Simulation summary

With r2SCAN+SOC, we obtain for MnBa3N3 in P6_3/m a magnetic moment of 0.15 μB per atom. Calculations on NaAlPO4F in C2/c with DD-r2SCANH yield a calculated widest gap near the Fermi level of 10.44 eV and a calculated gap between filled and empty levels of 10.44 eV. With DFT (PBEsol), we obtain for the neutral yttrium vacancy in Al3NiY3Ge2 in P31m (27-atom cell, from the pure elements) a formation energy of 3.20 eV. With MACE-MPA-0 (machine-learned potential), we obtain for a boron substitutional on silicon (site 3 of 4) in SiO2 in P2_1/c (1 in 16) a substitution energy of 3.20 eV. With HSE06 hybrid DFT, we obtain for the (11-20) In3Pd2 surface in P-3m1 (6.8 Å film) (remark: doubtful: it includes the strain energy of another functional's geometry) a surface energy of 0.89 J/m². Calculations on the (100) surface of MgAg2GeS4 in I-4 (14.1 Å film) with vdW-DF3-opt2 yield an electron affinity of 5.09 eV. With HSE06 hybrid DFT, we obtain for an arsenic substitutional on vanadium in inverse trirutile V2WO6 (1 in 8) a substitution energy of 5.28 eV. Calculations on a (10-11) film of Ir3Sn4 (about 7 Å thick, with Ge for the outermost Sn) with DFT (PBEsol) (remark: doubtful) yield a density of states within about 0.2 eV of the Fermi level of 0.458 states/eV per atom. Calculations on Ni5FeMn4 in P4/mmm with DFT (PBEsol) yield a transverse speed of sound in a polycrystal of 2.634 km/s and an elastic Debye temperature of 389.2 K. Calculations on the (010) HgCd2SSe2 surface in Cmc2_1 (11.0 Å film) with r2SCAN meta-GGA yield an electron affinity of 4.62 eV. Calculations on GaCo5BC in Imm2 with DFT (PBEsol) yield a formation energy of -0.15 eV per atom. With HSE06 hybrid DFT, we obtain for the (110) InZnLa2 surface in P4/mmm (8.0 Å film) (remark: doubtful: it includes the strain energy of another functional's geometry) a surface energy of 0.85 J/m².